## Au2InSnSb2 (space group R3m)
DFT (PBEsol) results
DOS within ~0.2 eV of EF: 0.444 states/eV per atom
G_Hill: 7.21 GPa
modulus of elasticity (Hill average): 20.99 GPa
single-crystal elastic constant C11: 89.84 GPa
single-crystal elastic constant C12: 71.46 GPa
single-crystal elastic constant C13: 77.39 GPa

## NbMoSi (space group P-62m)
HISS results
DOS within ~0.2 eV of EF: 0.236 states/eV per atom

## LaYGaGe (space group Amm2)
DFT-LDA results
DOS within ~0.2 eV of EF: 0.805 states/eV per atom
mean Fermi speed: 2.627 10⁵ m/s

## AuAl (space group P6/mmm)
r²SCAN+SOC results
DOS within ~0.2 eV of EF: 0.328 states/eV per atom

## Co7Ag (space group Fm-3m), cell parameters taken from Co7Cu
r²SCAN+rVV10 results
DOS within ~0.2 eV of EF: 0.946 states/eV per atom
spin polarisation in the vicinity of the Fermi level: -74.11 %
highest spin magnetic moment among all atomic sites: 1.897 Bohr magnetons

## LuTi2Ga4 (space group I4/mmm)
vdW-DF-cx results
DOS within ~0.2 eV of EF: 0.801 states/eV per atom

## Ti3Cu2 (space group I4/mmm), at 2 GPa
DFT (PBEsol) results
DOS within ~0.2 eV of EF: 1.043 states/eV per atom

## NbRh (space group P4/mmm), ε_biax = +1.6% in the (100) plane, all other strains zero
SCAN results
DOS within ~0.2 eV of EF: 0.802 states/eV per atom
mean Fermi speed: 6.225 10⁵ m/s
strain energy per atom: 13.39 meV atom⁻¹
average in-plane stress (tensile positive): 9.301 GPa

## Zr2Se (space group P63/mmc), under biaxial strain of +1% in the (11-20) plane
TM results
DOS within ~0.2 eV of EF: 0.546 states/eV per atom
strain energy per atom: 2.904 meV atom⁻¹
average in-plane stress (tensile positive): 2.146 GPa

## Ti2Ag2NiCuZn2 (space group P-4m2)
HSE06 hybrid DFT results
DOS within ~0.2 eV of EF: 0.512 states/eV per atom

## SrAuBi (space group P-6m2)
WC results
DOS within ~0.2 eV of EF: 0.293 states/eV per atom
mean Fermi speed: 3.911 10⁵ m/s

## SrSbAs (space group P3m1), cell parameters taken from BaSbAs
HSE06 hybrid DFT results
DOS within ~0.2 eV of EF: 0.251 states/eV per atom

## TiMo2Se6 (space group P3m1), ε_biax = -1.5% in the (0001) plane, all other strains zero
rVV10 results
DOS within ~0.2 eV of EF: 0.186 states/eV per atom
strain energy per atom: 5.926 meV atom⁻¹
average in-plane stress (tensile positive): -3.020 GPa

## Zr2RuZn (space group P4/mmm)
AM05 results
DOS within ~0.2 eV of EF: 0.482 states/eV per atom

## NbMoCN (space group R3m), at 10 GPa
DFT (PBEsol) results
DOS within ~0.2 eV of EF: 0.406 states/eV per atom
mean Fermi speed: 5.238 10⁵ m/s

## Hf2Co3Al (space group R-3m)
r2SCAN meta-GGA results
DOS within ~0.2 eV of EF: 0.752 states/eV per atom

## Zn2P (space group Fm-3m)
DFT-LDA results
DOS within ~0.2 eV of EF: 0.523 states/eV per atom
mean Fermi speed: 7.659 10⁵ m/s

## Si7C (space group P-4m2)
r2SCAN meta-GGA results
DOS within ~0.2 eV of EF: 0.025 states/eV per atom

## Ni4Au (space group R-3m), at 2 GPa
HSEsol results
remark: doubtful: the cell isn't fully relaxed
DOS within ~0.2 eV of EF: 0.444 states/eV per atom
spin polarisation in the vicinity of the Fermi level: -54.06 %
highest spin magnetic moment among all atomic sites: 1.008 Bohr magnetons

## La2AsTe (space group P4/mmm)
MS0 results
DOS within ~0.2 eV of EF: 0.378 states/eV per atom
mean Fermi speed: 6.962 10⁵ m/s

## Cu2HgGeS2Te2 (space group Fmm2), under biaxial strain of +1.6% in the (010) plane
r2SCAN meta-GGA results
DOS within ~0.2 eV of EF: 0.104 states/eV per atom
strain energy per atom: 4.166 meV atom⁻¹
average in-plane stress (tensile positive): 1.679 GPa

## CaPdCuGa (space group R3m)
r²SCAN+SOC results
DOS within ~0.2 eV of EF: 0.427 states/eV per atom
mean Fermi speed: 7.796 10⁵ m/s

## MoSi2-type Au2Al (space group I4/mmm), ε_biax = +1% in the (001) plane, all other strains zero
r2SCAN meta-GGA results
DOS within ~0.2 eV of EF: 0.232 states/eV per atom
mean Fermi speed: 12.16 10⁵ m/s
strain energy per atom: 3.045 meV atom⁻¹
average in-plane stress (tensile positive): 2.837 GPa

## Ag4Cd2InGa (space group Cmmm)
BEEF-vdW results
DOS within ~0.2 eV of EF: 0.307 states/eV per atom